{"formula": "Y5Zr3N8", "sg": "R-3m, No. 166", "xc": "r²SCAN", "bulk resistivity at room temperature [micro-ohm cm]": 15.0}
{"formula": "Th2Cu7Ga3", "sg": "P2/m, No. 10", "xc": "r²SCAN", "bulk resistivity at room temperature [micro-ohm cm]": 25.7}
{"formula": "Zr8C4O3", "sg": "C2/m, No. 12", "xc": "r²SCAN", "bulk resistivity at room temperature [micro-ohm cm]": 48.0}
{"formula": "CaPd5Ge", "sg": "P4/mmm", "xc": "r²SCAN", "bulk resistivity at room temperature [micro-ohm cm]": 8.0}